Computed values

Formula, Symmetry, Case, Theory, Hole mass (harmonic mean over directions) [m_e], Largest spin moment on one atom [μB]
rhombohedral CrSiTe3, No. 148, "two-dimensional crystal, 1-layer", rev-vdW-DF2, 0.268, 3.022